First-principles data

formula & theory & C-H distance in the transition state (breaking bond) [Å] & H-O distance in the transition state (forming bond) [Å] & magnitude of the transition state's imaginary frequency (rigid slab) [cm-1] & net Bader charge on the adsorbate in the transition state [e] & zero-point correction to the forward barrier [eV] \\
\hline
step from cyclo[C(C(CH)(CH$_{2}$))CCHC(CH$_{3}$)CHCH]* and O* (initial state) to cyclo[C(C(CH)(CH$_{2}$))CCHC(CH$_{2}$)CHCH]* and OH* (final state) on the Ru(10-15) facet & rev-vdW-DF2 & 1.46 & 1.30 & 1517 & -1.89 & -0.17 \\